Calculated properties

Formula & Space group & System & Method & Remark & Result & experiment \\
\hline
a free-standing (110) film of 8 cation layers cut from polar orthorhombic (Pca21) ZrO2 & - & polar axis c, with 3 NH3 taken up on each face per 37 Å² cell & LDA on r²SCAN+rVV10 geometries & not checked against measurements & surface formation energy (mean of both faces, relative to the crystal and free NH3 at 0 K) -0.02 J/m^2; E$_{rel}$ w.r.t. monoclinic P21/c bulk and NH$_{3}$(g) at 0 K 35.6 meV per cation; energy of the uncleaved crystal above the bulk monoclinic phase (space group P21/c) 40.1 meV per cation; reaction energy per NH$_{3}$ taken up by the bare film (negative if exothermic) -1.344 eV & - \\
isolated slab with 6 metal-atom layers built from bulk P42/nmc HfO$_{2}$ in the (110) orientation & - & hkl in the 3.6 × 3.6 × 5.2 Å cell setting, 4 H$_{2}$O/26 Å² adsorbed on each face & r²SCAN+rVV10 & this method missed its lab check & surface formation energy (mean of both faces, relative to the crystal and free H2O at 0 K) -1.19 J/m^2 & - \\
isolated slab with 4 metal-atom layers built from bulk P42/nmc Hf$_{0.5}$Zr$_{0.5}$O$_{2}$ in the (001) orientation & - & Miller indices referred to a 3.6 × 3.6 × 5.2 Å cell, alternating Hf and Zr planes, clean surface & r²SCAN on r²SCAN+rVV10 geometries & not checked against measurements; it may have no barrier to the lower form; only metastable & surface formation energy (mean of both faces) 1.41 J/m^2; energy with respect to the bulk monoclinic (P21/c) phase 678.2 meV per cation; absolute value of the vacuum-level discontinuity across the film 0.00 eV & - \\
cubic cobalt monosilicide & P2$_{1}$3 & (301) slab, outer planes as cut: Co/Co/Co/Si at depths of 0.0/0.1/0.3/0.6 Å & rev-vdW-DF2 & not checked against measurements & surface formation energy (at mid-range chemical potentials) 2.89 J/m^2; surface formation energy (Si-poor limit) 2.78 J/m^2; surface formation energy (Si-rich limit) 3.00 J/m^2 & - \\
freestanding anatase-phase (I41/amd) TiO$_{2}$ nanosheet with (110) faces and 10 cation layers & - & without adsorbed species & r²SCAN on r²SCAN+rVV10 geometries & not checked against measurements & surface formation energy (mean of both faces) 1.32 J/m^2; absolute value of the vacuum-level discontinuity across the film 0.00 eV & - \\
free-standing (0001) film of 6 cation layers cut from layered hexagonal (P63/mmc) GaN & - & bare slab, Miller indices for a 3.3 × 3.3 × 4.7 Å cell & r²SCAN on r²SCAN+rVV10 geometries & not checked against measurements & surface formation energy (mean of both faces) 0.41 J/m^2; energy above the bulk wurtzite phase (P63mc) 579.3 meV per cation; energy of the crystal that it was cut from relative to the bulk wurtzite (P63mc) phase 498.2 meV per cation; absolute value of the vacuum-level discontinuity across the film 0.01 eV & - \\
tetragonal zirconium trialuminide & I4/mmm & (101) slab, outer planes as cut: Zr/Al/Zr/Al at depths of 0.0/0.5/0.9/1.4 Å, axes: 4.0 × 4.0 × 17.3 Å & optB88-vdW//rev-vdW-DF2 & not checked against measurements & surface formation energy (at mid-range chemical potentials) 2.24 J/m^2 & - \\
free-standing Al$_{2}$O$_{3}$(001) (θ parent phase, C2/m, thickness of 6 cation layers) & - & 2 HF adsorbed per side per 34 Å², (2×1) surface unit cell, indices of the 11.8 × 2.9 × 5.6 Å bulk cell & one-shot HSE06 on r²SCAN+rVV10 orbitals and geometries & not checked against measurements & surface formation energy (mean of both faces, relative to the crystal and free HF at 0 K) -0.72 J/m^2; E$_{rel}$ (refs. bulk R-3c α phase and free HF, 0 K) -82.3 meV per cation; energy of the crystal that it was cut from relative to the bulk α (corundum, R-3c) phase 45.1 meV per cation; reaction energy per HF taken up by the bare film (negative if exothermic) -3.273 eV & - \\
unsupported MgO(210) film (NaCl structure, Fm-3m, 16 cation layers) & - & 2 by 1 cell, each surface having taken up 2 H$_{2}$O for every 39 Å² & one-shot HSE06 on r²SCAN+rVV10 orbitals and geometries & the same calculation in r2SCAN+rVV10 missed its lab check & surface formation energy (mean of both faces, relative to the crystal and free H2O at 0 K) 0.27 J/m^2; reaction energy per H$_{2}$O taken up by the bare film (negative if exothermic) -1.796 eV & - \\
CuAl & C2/m & (111) surface, outer planes as cut: Cu/Al/Al/Cu2 at depths of 0.0/0.7/0.8/1.1 Å, axes: 12.1 × 4.1 × 6.9 Å & optB88-vdW//rev-vdW-DF2 & not checked against measurements & surface formation energy 1.49 J/m^2 & - \\
unsupported (001) nanosheet of 8 cation layers taken from the Pbcn polymorph of GeO$_{2}$ (isostructural with α-PbO$_{2}$) & - & bare slab, Miller indices for a 4.3 × 5.3 × 4.8 Å cell & r²SCAN on r²SCAN+rVV10 geometries & not checked against measurements & surface formation energy (mean of both faces) 1.57 J/m^2; energy relative to bulk rutile (P42/mnm) 389.8 meV per cation; bulk energy of the corresponding polymorph with respect to rutile (P42/mnm) 108.8 meV per cation; absolute value of the vacuum-level discontinuity across the film 0.00 eV & - \\
cubic platinum & Fm-3m & (557) slab, vicinal to (111), no surface reconstruction & RPBE on rescaled PBEsol geometries & not checked against measurements & surface formation energy 1.36 J/m^2 & Pt (Fm-3m): mean surface energy 2.28 J/m² (solid at melting point) \\